Relaxed structures from a DFT study of these cases:
- atomic N on the Ni/Si-terminated NiSi(010) surface; axes b < a < c, 1.7 N atoms/nm²
- subsurface interstitial N under the Ni/Si-terminated NiSi(010) surface; axes b < a < c, 1.7 N atoms/nm²
- inward diffusion of N at the Ni/Si-terminated NiSi(010) surface; axes b < a < c, 1.7 N atoms/nm²
- outward diffusion of N at the Ni/Si-terminated NiSi(010) surface; axes b < a < c, 1.7 N atoms/nm²
- the transition state for diffusion of N into the Ni/Si-terminated NiSi(010) surface; axes b < a < c, 1.7 N atoms/nm²

They can include metastable forms, forms that only their symmetry keeps from distorting, and reference structures, such as a clean host or a free molecule. Many lattices were held, and may come from another functional. Learned potentials proposed many of the starting structures, and made any amorphous part.

A slab (1 N, 28 Ni and 28 Si atoms), relaxed in rev-vdW-DF2 with the first 16 atoms held:
57
Lattice="7.6088 0 0 -0.6272 7.5829 0 0 0 23.6" pbc="T T F"
Ni 6.301 1.15 5.5
Ni 0.941 2.583 5.5
Si 3.208 2.787 5.5
Si 6.317 3.427 5.5
Ni 2.183 4.942 5.5
Ni 4.431 6.374 5.5
Si 6.699 6.578 5.5
Si 2.199 7.218 5.5
Si 4.782 0.365 7.181
Si 0.283 1.005 7.181
Ni 2.55 1.209 7.181
Ni 4.799 2.641 7.181
Si 0.664 4.156 7.181
Si 3.774 4.796 7.181
Ni 6.041 5 7.181
Ni 0.681 6.433 7.181
Si 3.19 2.789 8.838
Si 6.323 3.412 8.836
Si 6.692 6.591 8.838
Si 2.212 7.195 8.826
Ni 6.293 1.138 8.882
Ni 0.928 2.568 8.861
Ni 2.173 4.925 8.873
Ni 4.427 6.366 8.861
Si 0.297 1.005 10.547
Ni 2.554 1.187 10.501
Ni 4.786 2.642 10.517
Si 0.649 4.141 10.546
Si 3.779 4.809 10.535
Ni 6.051 5.015 10.495
Ni 0.684 6.433 10.516
Si 4.787 0.349 10.555
Si 3.12 2.803 12.122
Si 6.332 3.421 12.145
Ni 6.33 1.129 12.193
Ni 2.152 4.931 12.174
Ni 4.46 6.37 12.217
Si 2.208 7.166 12.19
Ni 0.876 2.619 12.321
Si 6.766 6.588 12.258
Ni 4.754 2.617 13.637
Ni 2.687 1.152 13.741
Ni 5.992 4.989 13.739
Si 3.767 4.73 13.823
Si 0.397 1.052 13.914
Si 4.999 0.401 13.999
Ni 0.646 6.444 14.06
Si 0.595 4.048 14.169
N 6.825 3.972 15.407
Ni 2.244 4.937 15.391
Ni 4.438 6.276 15.411
Si 3.359 2.874 15.583
Si 2.358 7.251 15.553
Ni 6.8 0.473 15.663
Si 5.851 2.487 15.755
Si 6.717 5.757 15.792
Ni 1.595 1.441 15.894

A slab (1 N, 28 Ni and 28 Si atoms), relaxed in rev-vdW-DF2 with the first 16 atoms held:
57
Lattice="7.6088 0 0 -0.6272 7.5829 0 0 0 23.6" pbc="T T F"
Ni 6.301 1.15 5.5
Ni 0.941 2.583 5.5
Si 3.208 2.787 5.5
Si 6.317 3.427 5.5
Ni 2.183 4.942 5.5
Ni 4.431 6.374 5.5
Si 6.699 6.578 5.5
Si 2.199 7.218 5.5
Si 4.782 0.365 7.181
Si 0.283 1.005 7.181
Ni 2.55 1.209 7.181
Ni 4.799 2.641 7.181
Si 0.664 4.156 7.181
Si 3.774 4.796 7.181
Ni 6.041 5 7.181
Ni 0.681 6.433 7.181
Si 3.195 2.78 8.842
Si 6.344 3.393 8.806
Si 6.688 6.599 8.826
Ni 6.298 1.142 8.858
Ni 0.938 2.566 8.89
Ni 2.153 4.93 8.865
Ni 4.409 6.376 8.887
Si 2.192 7.214 8.856
Ni 6.061 4.978 10.371
Si 4.775 0.414 10.505
Si 0.279 0.996 10.545
Ni 4.82 2.665 10.522
Si 3.746 4.732 10.496
Ni 0.663 6.425 10.536
Ni 2.56 1.216 10.569
Si 0.659 4.15 10.571
Ni 4.435 6.364 12.022
Ni 6.316 1.093 12.237
Ni 2.237 4.898 12.25
Si 2.237 7.151 12.183
Ni 0.913 2.608 12.254
Si 3.284 2.803 12.308
Si 6.237 3.397 12.277
Si 6.822 6.543 12.311
N 5.864 5.092 12.871
Si 0.334 0.917 13.843
Ni 2.62 1.138 13.81
Si 4.775 0.249 13.9
Si 4.299 4.803 13.911
Ni 4.777 2.558 14.044
Si 0.92 4.101 14.021
Ni 0.831 6.434 13.994
Ni 6.474 4.633 14.861
Ni 2.528 4.951 15.272
Ni 6.302 0.965 15.409
Si 2.658 2.737 15.495
Ni 4.526 6.362 15.56
Si 2.38 7.198 15.746
Si 6.827 6.658 15.827
Si 7.312 2.846 15.866
Ni 1.204 1.014 15.97

A slab (1 N, 28 Ni and 28 Si atoms), relaxed in rev-vdW-DF2 with the first 16 atoms held:
57
Lattice="7.6088 0 0 -0.6272 7.5829 0 0 0 23.6" pbc="T T F"
Ni 6.301 1.15 5.5
Ni 0.941 2.583 5.5
Si 3.208 2.787 5.5
Si 6.317 3.427 5.5
Ni 2.183 4.942 5.5
Ni 4.431 6.374 5.5
Si 6.699 6.578 5.5
Si 2.199 7.218 5.5
Si 4.782 0.365 7.181
Si 0.283 1.005 7.181
Ni 2.55 1.209 7.181
Ni 4.799 2.641 7.181
Si 0.664 4.156 7.181
Si 3.774 4.796 7.181
Ni 6.041 5 7.181
Ni 0.681 6.433 7.181
Ni 6.294 1.149 8.85
Si 3.193 2.798 8.836
Si 6.333 3.421 8.834
Si 6.679 6.58 8.827
Si 2.203 7.199 8.822
Ni 0.924 2.579 8.897
Ni 2.175 4.919 8.873
Ni 4.413 6.353 8.889
Si 4.73 0.424 10.467
Si 0.276 0.942 10.52
Ni 2.524 1.221 10.496
Ni 4.794 2.657 10.523
Ni 6.073 4.993 10.516
Ni 0.701 6.42 10.483
Si 0.722 4.163 10.598
Si 3.775 4.755 10.568
Ni 4.439 6.451 12.04
Si 6.317 3.348 12.118
Ni 6.284 1.086 12.151
Ni 0.889 2.56 12.248
Si 6.724 6.526 12.214
Si 2.205 7.14 12.151
Si 3.211 2.661 12.276
Ni 2.312 4.862 12.327
N 5.61 3.903 13.609
Si 0.26 0.911 13.821
Ni 2.555 1.032 13.819
Si 4.357 5.087 13.792
Si 4.81 0.316 13.95
Ni 0.702 6.352 13.912
Si 0.821 4.049 14.019
Ni 4.428 2.561 14.271
Ni 2.619 4.764 15.116
Ni 6.508 4.449 15.191
Ni 6.348 1 15.491
Si 2.55 2.58 15.617
Ni 4.499 6.36 15.611
Si 2.31 6.994 15.64
Si 6.774 6.566 15.855
Ni 1.186 0.788 15.957
Si 0.037 2.772 16.122
